Simulation summary

1. orthorhombic CsNa₂O₆RbTiZr [Amm2]: r²SCAN+D3(BJ) electron effective mass 1.88 m₀